First-principles data

[HSE06 hybrid DFT] Ca1 I1 N1 Sr1 (No. 160): theoretical band gap = 3.1 eV
[r²SCAN+rVV10] Bi1 Sc1 Se2 (No. 166): Im ε_inter at ħω = 0.5 eV = 0.00, Im ε_inter at ħω = 0.75 eV = 0.06, Im ε_inter at ħω = 1 eV = 1.1, Im ε_inter at ħω = 1.25 eV = 2.1, Im ε_inter at ħω = 1.5 eV = 4.5, Im ε_inter at ħω = 2 eV = 11
[r2SCAN meta-GGA] Ga3 Y3 Zn8 (No. 71): Im ε_inter at ħω = 0.5 eV = 92, Im ε_inter at ħω = 0.75 eV = 55, Im ε_inter at ħω = 1 eV = 45, Im ε_inter at ħω = 1.25 eV = 32, Im ε_inter at ħω = 1.5 eV = 31, Im ε_inter at ħω = 2 eV = 20
[r2SCAN meta-GGA] Al8 Ga1 Rh2 (No. 12): density of states at the Fermi level = 0.24 per eV per atom
[r²SCAN+rVV10] C17H15BrO (No. 4): absolute value of the nuclear quadrupole coupling constant of bromine = 549 MHz, highest Br NQR frequency = 275 MHz
[r2SCAN meta-GGA] Ga1 Mg3 Pd2 (No. 123): real part of the dielectric function at 633 nm = -16, dielectric loss factor ε″ at 633 nm wavelength = 18
[r2SCAN meta-GGA] ordered Sr0.8Ca0.2O (No. 87): absolute value of the nuclear quadrupole coupling constant of calcium = 1.75 MHz, highest Ca NQR frequency = 0.375 MHz
[r2SCAN meta-GGA] Pd1 S4 Zr2 (No. 8): modulus of rigidity (G) = 27.1 GPa, Young's modulus (Y) = 71.3 GPa, Poisson coefficient = 0.32, D_calc = 4.66 g/cm3, bulk modulus −V(∂P/∂V) = 62.6 GPa, universal anisotropy = 2.7